AlN, Cl_N, net spin moment: 0 μB for charge +2, 1 μB for charge +1 / r2SCAN meta-GGA (remark: such barriers missed their lab check, and real ones can be far lower) / classical capture barrier from the configuration-coordinate curves (hole capture at charge +1): 1.89 eV